Simulation summary

3C-silicon carbide [F-43m, #216], N at an interstitial site, 3C polytype, charge +2, spin 1/2, about C2v symmetry, nucleus: C with 1 N at 1.26 Å and 2 Si at 1.89 Å, 1.26 Å from the atom with the most spin by HSE -> carbon-13 contact hyperfine coupling -28.2 MHz, ¹³C anisotropic hyperfine parameter b (A∥ = a + 2b) 20.7 MHz, site spin magnetisation (Voronoi-cell integration) 0.152 electrons, s contribution to the site's PAW-sphere spin magnetisation -0.001 electrons, atomic p spin population ρ_p (PAW sphere) 0.082 electrons